r2SCAN meta-GGA gives ThPt2Zn4 [I4/mmm] a volume of 17 Å3/atom.
r2SCAN meta-GGA gives Ca26MnF54 [Fm-3m] a volume of 13 Å3/atom.